Simulation summary

Within AM05, Ga2GeMgN4 (I-4) is found to have a mean electron effective mass of 0.17 m_e.

Within r2SCAN+SOC, GeNTi2 (P63/mmc) is found to have a calculated band gap of 0.00 eV.

AlCuNb (P4/nmm) was studied in MACE-MPA-0 (machine-learned potential), where its lowest optical phonon at the zone centre (negative if imaginary) equals 82.89 cm⁻¹.

Al2Cu3Ni (Cmmm) was studied in EAM (force field) (remark: doubtful: it relaxed to a cell whose proportions differ from the given one's by over 8%; without LO-TO splitting), where its highest zone-center phonon frequency equals 284 cm-1.